r2SCAN+rVV10 run on slab of Pca2_1 Hf0.5Zr0.5O2(111) in contact on both sides with the (111) surface of short-circuited platinum electrodes, 10 cation layers thick, ordered cation sublattice, fcc Pt matched to the film's in-plane cell, single-domain model with abrupt interfaces, polarization taken relative to cubic fluorite, P-head interface (remark: not checked against measurements; an electrode reconstructed) finished: areal density of O(film)–Pt(electrode) contacts = 6.6 per nm², minimum distance between O in the film and Pt in the electrode = 2.07 Å, average contact length d_avg from oxygen in the film to platinum in the electrode = 2.19 Å, areal density of Hf(film)–Pt(electrode) contacts = 13.3 per nm², minimum distance between Hf in the film and Pt in the electrode = 2.86 Å, average contact length d_avg from hafnium in the film to platinum in the electrode = 3.28 Å